{"compound": "OH-terminated SiO₂(101) (α-cristobalite, single silanols, 4.9 OH nm⁻²)", "system": "etch step (*O)2HfF2 + HF(g) + H2O(g) → (*O)HfF3 + *OH + H2O(g) (HF breaking the Hf-O back bond, with H2O as the proton's relay; once the site has reacted with 1 HF; Hf in place of the reacting Si atom; the site also has a dative bond to *OH), supercell cross-section 1.63 nm²", "method": "r2SCAN+rVV10", "remark": "not checked against measurements", "E_coads (both molecules before reaction, negative when bound) [eV]": -1.71, "ΔE (separated reactants → separated products) [eV]": -0.65, "ΔE (separated reactants → adsorbed products) [eV]": -1.20, "E_des of the gaseous product [eV]": 0.55}